| Compound | Space group | System | Theory | Result |
|---|---|---|---|---|
| Ti2FeAl3 | R-3m | - | DFT-PBEsol | DOS near EF (about ±0.4 eV) 1.050 states/eV per atom; spin polarization around the Fermi energy -6.07 %; max. Γ phonon freq. (computed cell) 553.5 cm^-1; highest spin magnetic moment among all atomic sites 1.322 μ_B |
| Hf2ZrN2 | C2/m | - | WC | DOS near EF (about ±0.4 eV) 0.432 states/eV per atom |
| rhombohedral ZrCu3NiGa | No. 160 | - | DFT (LDA) | DOS near EF (about ±0.4 eV) 0.376 states/eV per atom |
| Ti3AlN2 MAX phase | - | at the lattice parameters of Ti3GaN2 | DFT (LDA) | DOS near EF (about ±0.4 eV) 0.452 states/eV per atom |